DFT-PBEsol run on CaAl4 (I4/mmm), O_i-V_Al associate, one Al removed from the 4d site (remark: not checked against measurements) finished: formation energy relative to that of O's most stable site (extreme Al-rich limit, where a native defect costs no energy) = 0.25 eV, formation energy relative to that of O's most stable site (extreme Ca-rich limit, where a native defect costs no energy) = 0.00 eV, formation energy relative to that of O's most stable site (chemical potentials midway between their two extremes) = 0.00 eV
DFT-PBEsol run on cobalt disilicide (CoSi2) (Fm-3m), point defect O_i, displacing one Co atom from its lattice site (remark: not checked against measurements) finished: formation energy relative to that of O's most stable site (extreme Co-rich limit, where a native defect costs no energy) = 0.00 eV, formation energy relative to that of O's most stable site (extreme Si-rich limit, where a native defect costs no energy) = 0.66 eV, formation energy relative to that of O's most stable site (chemical potentials midway between their two extremes) = 0.23 eV
DFT-PBEsol run on zirconium disilicide (ZrSi2) (Cmcm), off-center O on the Si site, Si 4c site with nearest-neighbor Si at 2.39 Å (remark: not checked against measurements) finished: formation energy relative to that of O's most stable site (extreme Si-rich limit, where a native defect costs no energy) = 1.44 eV